- trigonal CuYSe2 (space group P3m1, #156), (11-20) face, 8.1 Å film: N12-SX theoretical VBM–CBM gap 2.49 eV
- orthorhombic FeCa3N3 (space group Cmcm, #63), (001) face, 7.4 Å film: HSE06 largest on-site spin moment 2.484 μ_B